r2SCAN run on cubic Ni27ZnSi26(110) in Pm-3m, cubic, no spin finished: surface energy per unit area = 0.61 J/m²
r²SCAN+rVV10 run on orthorhombic Rb2SbBr5(011) in Pnma, orthorhombic (remark: perhaps lowered by a distortion) finished: surface energy per unit area = 0.22 J/m²